Simulation summary

Crystal  Symmetry  Theory  4s orbital population per Ge atom (occupied states)  Normalized first moment of the occupied Ge 4s projected density of states about the VBM [eV]  4p orbital population per Ge atom (occupied states)  Normalized first moment of the occupied Ge 4p projected density of states about the VBM [eV]  2p orbital population per F atom (occupied states)  Normalized first moment of the occupied F 2p projected density of states about the VBM [eV]
GeF₃  R3̄, No. 148  DFT-r2SCAN  1.2  -4.76  0.7  -5.07  5.6  -3.54